Computed values

orthorhombic KLi3Se2 [Pmn21, no. 31] / r2SCAN+rVV10 / calculated bandgap 3.4 eV